First-principles data

| compound | symmetry | theory | elastic constant (C11) [GPa] | elastic constant (C12) [GPa] | elastic constant (C13) [GPa] | elastic constant (C33) [GPa] | elastic constant (C44) [GPa] | elastic constant (C14) [GPa] |
|---|---|---|---|---|---|---|---|---|
| As2CaGa2 | R-3m, #166 | r²SCAN | 130 | 28.3 | 32.4 | 111 | 43.8 | 15.7 |